| compound | space group | system | theory | remark | result |
|---|---|---|---|---|---|
| SnSr2H8 | C2/m | (001) plane strained biaxially by +2%, remaining dimensions unchanged | PBEsol | - | energy relative to the unstrained structure 1.774 meV atom⁻¹; average of the two in-plane principal stresses (tension taken as positive) 1.342 GPa |
| Cu6InSn | P-6m2 | +1.5% biaxial strain in the (0001) plane | PET-OMat-S (machine-learned potential) | - | energy relative to the unstrained structure 3.326 meV atom⁻¹; average of the two in-plane principal stresses (tension taken as positive) 2.376 GPa |
| ordered AlAs0.75Sb0.25 | R3m | [0001] axis strained uniaxially by +1% | PET-OMat-S (machine-learned potential) | - | energy relative to the unstrained structure 0.882 meV atom⁻¹; uniaxial stress (+ tensile, − compressive) 1.131 GPa |
| MnP-type NiSi | - | +5.4% shear, axes [001] and [100] | PET-OMAD-S (machine-learned potential) | - | energy relative to the unstrained structure 13.58 meV atom⁻¹; tangential stress 6.871 GPa |
| PtSnTi2S8 | P3m1 | (0001) in-plane biaxial strain of -0.8% | r2SCAN+rVV10 | - | energy relative to the unstrained structure 1.678 meV atom⁻¹; average of the two in-plane principal stresses (tension taken as positive) -1.535 GPa |
| BN | Fmm2 | +1.5% shear strain between [100] and [010] | GFN1-xTB (tight binding) | - | energy relative to the unstrained structure 0.005 meV atom⁻¹; tangential stress 0.010 GPa |
| Ti2Fe3Al | P4/mmm | +3% uniaxial strain along [001] | PET-OMat-S (machine-learned potential) | - | energy relative to the unstrained structure 9.568 meV atom⁻¹; uniaxial stress (+ tensile, − compressive) 7.948 GPa |
| CoNi3Si4 | Pmc21 | -3% biaxial strain in the (001) plane | GFN1-xTB (tight binding) | doubtful: it relaxed to a cell whose proportions differ from the given one's by over 8% | energy relative to the unstrained structure 10.88 meV atom⁻¹; average of the two in-plane principal stresses (tension taken as positive) -4.639 GPa |
| Mg4Zn4S7Se | P3m1 | +3% biaxial strain in the (10-10) plane | MACE-MPA-0 (machine-learned potential) | - | energy relative to the unstrained structure 12.23 meV atom⁻¹; average of the two in-plane principal stresses (tension taken as positive) 2.880 GPa |
| pyrochlore Bi2Sn2O7 | Fd-3m | +2% biaxial strain in the (110) plane | PBEsol | - | energy relative to the unstrained structure 8.708 meV atom⁻¹; average of the two in-plane principal stresses (tension taken as positive) 5.276 GPa |
| In4ZnP4Se | R3m | (0001) in-plane biaxial strain of +1.6% | PET-OMat-S (machine-learned potential) | - | energy relative to the unstrained structure 4.857 meV atom⁻¹; average of the two in-plane principal stresses (tension taken as positive) 1.864 GPa |
| AlZn5Ag2 | Pbam | (010) in-plane biaxial strain of +2% | PBEsol | doubtful | energy relative to the unstrained structure 3.737 meV atom⁻¹ |